Calculated properties

| compound | system | functional | remark | largest harmonic vibrational wavenumber with only the defect atoms free to move [cm⁻¹] | Bader charge on that F atom [e] |
|---|---|---|---|---|---|
| F on O's site in amorphous InGaZnO4 (cooled at 3 K/ps) | charge +1, as a fluoride ion, with F bonded to Ga at 1.97 Å, Ga at 1.98 Å, In at 2.52 Å | r2SCAN | a learned potential made the glass | 368 | -0.80 |